Crystal; System; Method; Remark; Shortest Hf-N bond distance [Å]; Maximum bond distance r_max(Hf–N) [Å]; Shortest adsorbate–surface Hf–O distance [Å]; Longest adsorbate–surface Hf–O bond [Å]; Height relative to the topmost heavy atom of the surface before adsorption [Å]
hydroxylated bixbyite In2O3(111), with 3.4 bridging OH per nm²; "Hf atom (in C9H24HfN3; bonded to 3 N, and to 2 O of the surface) of the adsorbed product of the step O-H* + Hf(NEtMe)4 → O-Hf(NEtMe)3* + HNEtMe, coverage 0.56 per nm²"; r2SCAN+rVV10; the product may have lower forms; 2.06; 2.20; 1.91; 2.24; 1.5